DFT results

At the r²SCAN level, NiAs-type TiSe (space group P63/mmc) shows an average DOS within approximately ±0.2 eV of the Fermi level of 0.619 states/eV per atom and a mean carrier speed at the Fermi energy of 2.406 10⁵ m/s.